Simulation summary

compound  space group  system  theory  calculated band gap [eV]
PbPtS4  P-3m1  -  LDA+SOC  0.00
HfZr4S5Se5  P3m1  -  HSE06 hybrid DFT  0.83
CoSb2Se4  -  ultrathin sheet  DFT (PBEsol)  0.00
VNbC2  P-6m2  (0001) plane strained biaxially by -1%  DFT-LDA  0.00